Computed values

Task: estimate the r²SCAN+rVV10 result for an isolated Pd adatom on Pd(111) (remark: this method missed its lab check on barriers; the slab's magnetism may be an artefact).
Answer: lowest hopping diffusion barrier 0.127 eV